Simulation summary

According to HSE06, a slab model of the (11-20) surface of Cu2MgSe2 (approximately 8 Å thick, indexed in the ordered unit cell, with Te on the outermost Se sites) has a theoretical lowest direct band-gap energy E_dir of 1.520 eV.

At the HISS level, KLiO(010) [Cmce] (9.5 Å thick layer) shows a theoretical lowest direct band-gap energy E_dir of 3.514 eV.

At the TASK level, LiRhS2(10-10) [P-3m1] (12.4 Å thick layer) shows a theoretical lowest direct band-gap energy E_dir of 0.704 eV.

At the HSE06 level, BiCdCl6K(11-20) [P312] (3.5 Å thick layer) shows a theoretical lowest direct band-gap energy E_dir of 3.956 eV.

At the HSE06 level, AlBInP3 [Pmn2_1] shows a theoretical lowest direct band-gap energy E_dir of 1.152 eV.

At the GW (G0W0 from r2SCAN) level, MgNiO3 [R-3] shows a theoretical lowest direct band-gap energy E_dir of 2.955 eV.

At the HSE06 level, the (111) facet of lithium hexahydridoplatinate(IV) [Fm-3m] (7.6 Å thick layer) shows a theoretical lowest direct band-gap energy E_dir of 4.858 eV.

According to OFR2, SnGeTe2 [Pmc21] has a theoretical lowest direct band-gap energy E_dir of 0.551 eV.

At the HISS level, zinc tungstate(001) [P2_1/c] (7.7 Å thick layer) shows a theoretical lowest direct band-gap energy E_dir of 4.377 eV.

At the sX-LDA level, AlHRbSb(11-20) [R3m] (13.1 Å thick layer) shows a theoretical lowest direct band-gap energy E_dir of 1.476 eV.

At the HSE06 level, SSe2Zn3(100) [I-4m2] (7.8 Å thick layer) shows a theoretical lowest direct band-gap energy E_dir of 3.026 eV.

According to LDA, N2OTi2(010) [Cmc2_1] (9.0 Å thick layer) has a theoretical lowest direct band-gap energy E_dir of 2.086 eV.

According to HISS, Pb2STe(001) [C2/m] (14.3 Å thick layer) has a theoretical lowest direct band-gap energy E_dir of 1.080 eV.

According to N12-SX, Bi3PS3(010) [P2_1/m] (4.1 Å thick layer) has a theoretical lowest direct band-gap energy E_dir of 1.735 eV.

According to HSE06, Cd3CsLiO4(010) [Cm] (5.6 Å thick layer) has a theoretical lowest direct band-gap energy E_dir of 2.180 eV.

According to r2SCAN, CdSe2TeZn2(11-20) [P3m1] (6.3 Å thick layer) has a theoretical lowest direct band-gap energy E_dir of 2.131 eV.

At the LDA level, K2NiF4-type C2S(100) (3.6 Å thick layer) shows a theoretical lowest direct band-gap energy E_dir of 3.995 eV.

At the mTASK level, diindium pentatelluride [C2/m] shows a theoretical lowest direct band-gap energy E_dir of 1.731 eV.

According to HSE06, bismuth(III) selenide(0001) [R-3c] (9.7 Å thick layer) has a theoretical lowest direct band-gap energy E_dir of 1.453 eV. Measurements on bulk Bi2Se3 (tetradymite, R-3m) find a band gap of 0.27 eV (298 K).

At the HSE06 level, Mg2Cd3S3Te2 [R3m] shows a theoretical lowest direct band-gap energy E_dir of 1.020 eV.

At the HISS level, CGe3Sn2(100) [Imm2] (7.8 Å thick layer) shows a theoretical lowest direct band-gap energy E_dir of 0.797 eV.

According to HSE06+D3, a freestanding sheet of CaPS3 [R-3] (1 monolayer) has a theoretical lowest direct band-gap energy E_dir of 4.009 eV.

At the r2SCAN+SOC level, CsCuS [Cmcm] shows a theoretical lowest direct band-gap energy E_dir of 1.853 eV.

At the GW (G0W0 from PBEsol) level, ZB indium(III) phosphide(110) (18.7 Å thick layer) shows a theoretical lowest direct band-gap energy E_dir of 1.506 eV. In the lab, bulk InP (sphalerite, F-43m) shows a band gap of 1.35 eV (at Γ).

According to sX-LDA, BrO4Tl [Pnma] has a theoretical lowest direct band-gap energy E_dir of 4.650 eV.

According to HSE12s, GeSiSn2(001) [P2_1/m] (hydrogen-terminated film, 14.0 Å thick) has a theoretical lowest direct band-gap energy E_dir of 0.975 eV.

At the HSEsol level, perovskite bismuth indate(010) [Pna2_1] (5.6 Å thick layer) shows a theoretical lowest direct band-gap energy E_dir of 3.996 eV.

At the LDA level, the (110) surface of SnGe2Se2Te [Cmc21] (11.4 Å film) shows a theoretical lowest direct band-gap energy E_dir of 1.033 eV.

According to HISS+SOC, CdS3Te2Zn4(010) [Imm2] (8.1 Å thick layer) has a theoretical lowest direct band-gap energy E_dir of 2.156 eV.

According to vdW-DF-C09, a freestanding sheet of germanium monotelluride [P3m1] (2-layer) has a theoretical lowest direct band-gap energy E_dir of 1.381 eV.

At the HSE06 level, Ga2O7Si2(010) [P2_1/c] (4.7 Å thick layer) shows a theoretical lowest direct band-gap energy E_dir of 4.304 eV.

According to HISS, Ag4TeO5 [I4/m] has a theoretical lowest direct band-gap energy E_dir of 1.556 eV.